First-principles data

Task: estimate the HISS result for O vacancy with added N near the amorphous HfO2/amorphous In2O3 interface (distance from interface 1 into the amorphous HfO2: 2.0 Å) (remark: one site in one model; not checked against measurements).
Answer: binding energy Eb referenced to an isolated N atom, positive for a bound state, with the defect charge unchanged at 0 4.48 eV

Q: What does HSE06+D3(BJ) give for V_S + N near the interface of amorphous Al2O3 on single-layer MoS2 (1L-MoS2 side of interface 1, defect-interface separation 1.5 Å) (remark: one site in one model; not checked against measurements)?
A: The binding energy Eb referenced to an isolated N atom, positive for a bound state, with the defect charge unchanged at +1 is 6.03 eV, the binding energy Eb referenced to an isolated N atom, positive for a bound state, with the defect charge unchanged at 0 is 5.92 eV, the atomic N binding energy (positive if bound), EF at the VBM of single-layer MoS2 is 6.03 eV, the ΔEb (positive if bound) vs. a free N atom, EF = (E_VBM + E_CBM)/2 of monolayer MoS2 is 6.11 eV and the ΔEb (positive if bound) vs. a free N atom, EF = Ec of monolayer MoS2 is 6.38 eV.